When Ga5Ni2La (Immm, no. 71) is calculated with r2SCAN, the mean atomic volume is 17 Å3/atom.
When Zn3Ba2 (Cmce, no. 64) is calculated with r2SCAN, the Ba-site V_zz is -10.2 ×10²¹ V/m², the η of the EFG at Ba is 0.58, the absolute value of the nuclear quadrupole coupling constant of barium is 58.2 MHz and the highest nuclear quadrupole resonance frequency of barium is 30.7 MHz.
We ran r2SCAN on Al4Zn3AuY2 (P-4m2, no. 115) and found that its Y 4d PDOS at E_F (states/eV/Y atom) is 0.67, its Au 5d PDOS at E_F (states/eV/Au atom) is 0.085, its Zn 3d PDOS at E_F (states/eV/Zn atom) is 0.013 and its Al 3p PDOS at E_F (states/eV/Al atom) is 0.27.
When SrTiIrO6 (P312) is calculated with r2SCAN, the ⟨q_Bader⟩(Sr) is 1.71 e, the ⟨q_Bader⟩(Ti) is 2.34 e, the ⟨q_Bader⟩(Ir) is 2.30 e and the ⟨q_Bader⟩(O) is -1.06 e.
We ran r2SCAN on In3CuLa3Ge2 (P-62m, no. 189) and found that its plasma frequency ω_p is 2.66 eV, its root-mean-square Fermi velocity is 3.45 ×10⁵ m/s, its ρ·λ is 26.1 ×10⁻¹⁶ Ω m², its lowest free-carrier plasma energy is 2.59 eV, its Drude plasma energy (maximum over directions) is 2.69 eV and its ρ_0λ along the best axis is 25.1 ×10⁻¹⁶ Ω m².
When GaInTl2Cl6 (R-3, no. 148) is calculated with r²SCAN+rVV10, the valence-band separation E_v1 − E_v2 is 1.11 eV.
We ran r²SCAN+rVV10 on C12H12CoN4O4 (C2/c, no. 15) and found that its nitrogen 2p occupation number per atom is 3.8, its occupied N 2p band centre relative to the VBM is -5.60 eV, its hydrogen 1s occupation number per atom is 0.6 and its occupied H 1s band centre relative to the VBM is -7.16 eV.
When Ba2GaAl4Ge3 (P-4m2) is calculated with r2SCAN, the intensity reflection coefficient at 450 nm is 56 %, the intensity reflection coefficient at 550 nm is 57 %, the intensity reflection coefficient at 633 nm is 54 % and the intensity reflection coefficient at 650 nm is 54 %.
When Au3RuSc4 (P4/mmm, no. 123) is calculated with r2SCAN, the DOS at E_F with SOC is 0.50 per eV per atom.
When CuCo2Sc3 (P4/mmm, no. 123) is calculated with r2SCAN, the magnetic moment on the cobalt atom is 1.30 Bohr magnetons.
When the 121Sb Mössbauer effect in Pd3NiBa2Sb4 (P-4m2, no. 115) is calculated with r2SCAN, the average isomer shift relative to InSb is 0.20 mm/s.
We ran r2SCAN on Ni4Ca2As3P (P-4m2, no. 115) and found that its Im ε_inter at ħω = 0.5 eV is 58, its Im ε_inter at ħω = 0.75 eV is 44, its Im ε_inter at ħω = 1 eV is 32, its Im ε_inter at ħω = 1.25 eV is 23, its Im ε_inter at ħω = 1.5 eV is 15 and its Im ε_inter at ħω = 2 eV is 9.1.